DFT results

When CaSnSeO<sub>6</sub> [P312, No. 149] is calculated with LDA, the mean atomic volume is 12.1 Å^3/atom.
When TiSiC<sub>2</sub> [P-4m2, No. 115] (+1.6% [100] uniaxial strain) is calculated with PBEsol, the mean atomic volume is 11.7 Å^3/atom.